Calculated properties

1. KHfO3 (potassium hafnium oxide) (space group C2/m), V(O)⁰ center (3-fold site), 40-atom cell: DFT-HSE06 calculated maximum bandgap in the neighbourhood of the Fermi energy 2.641 eV, calculated E_LUMO − E_HOMO 2.641 eV
2. ordered BeSe0.25Te0.75 (space group P-4m2): DFT-HSE06 calculated maximum bandgap in the neighbourhood of the Fermi energy 2.622 eV, calculated E_LUMO − E_HOMO 2.622 eV